{"formula": "rhombohedral lanthanum aluminate", "case": "interstitial As", "xc": "r2SCAN", "remark": "the guest may have taken a host atom's site", "QTAIM charge of the As atom with the defect in the +5 charge state [e]": 2.87, "QTAIM charge of the As atom with the defect in the -3 charge state [e]": -1.68}
{"formula": "H-saturated diamond(111)", "case": "neutral As atom on C's site, 0.88 nm² simulation cell", "xc": "r2SCAN+rVV10", "remark": "a carrier lies partly on the slab's underside; its electronic state is in doubt", "Bader charge of the As atom in the second atomic layer [e]": 1.59, "q(As) from Bader partitioning, layer 3 [e]": 1.65, "Bader charge of the As atom in the fourth atomic layer [e]": 1.71, "Bader charge of the As atom (in the eighth atomic layer) [e]": 1.72}
{"formula": "m-hafnium oxide", "case": "As substituting for O, 4e Wyckoff site with mixed coordination by hafnium (3) and oxygen (1), ⟨d⟩ = 2.19 Å over all neighbours", "xc": "r2SCAN", "QTAIM charge of the As atom with the defect in the +7 charge state [e]": 2.83}